Computed values

With r²SCAN, we obtain for Li2Mg2Rh2InGa in P-4m2 an imaginary dielectric function ε_2 (interband only) at 3 eV of 6.4 and an imaginary dielectric function ε_2 (interband only) at 5 eV of 4.0.
With r²SCAN, we obtain for Hf6Co23 in Fm-3m a mean Bader atomic volume of hafnium of 14.6 Å3 and a mean Bader atomic volume of cobalt of 12.4 Å3.
Calculations on BaCo(SeO3)2 in Pnma with r2SCAN+U yield a number of electrons in occupied 5p states per Ba atom of 6.0, a barium 5p band centre (filled states only, valence band top at zero) of -11.17 eV, a number of electrons in occupied 3d states per Co atom of 7.2, a cobalt 3d band centre (filled states only, valence band top at zero) of -2.22 eV, a number of electrons in occupied 4p states per Se atom of 2.2 and a selenium 4p band centre (filled states only, valence band top at zero) of -5.22 eV.
Calculations on AuSnTe in P213 with r2SCAN+rVV10 yield an ε′(633 nm) of 7.9 and an imaginary part of the relative permittivity at 633 nm of 27.
Calculations on GdYO2 in R-3m with r²SCAN yield a plasma energy of 2.39 eV, a v_F,rms of 4.24 ×10⁵ m/s, a λ × ρ_0 of 40.0 ×10⁻¹⁶ Ω m², a lowest Drude plasma frequency of 0.58 eV, a Drude plasma energy (maximum over directions) of 2.90 eV and a product of resistivity and electron mean free path along the most favourable axis of 27.3 ×10⁻¹⁶ Ω m².
Calculations on Y6Mg23Ga in Fm-3m with r²SCAN yield an enthalpy of formation of -0.13 eV/atom.
With r2SCAN+rVV10, we obtain for CsSrHoCl6 in P312 a hole effective mass in the ab plane of 15 m0 and a hole eff. mass (c direction) of 8.8 m0.
With r2SCAN shifted to the HSE06 gap, we obtain for MgSc2F8 in C2/m a RI (long-wavelength limit) of 1.50, an ε_∞ of 2.25, a RI at 589 nm of 1.51, a birefringence in the long-wavelength limit of 0.062, a birefringence value (Δn) at λ = 589 nm of 0.065 and an Abbe number V_d of 83.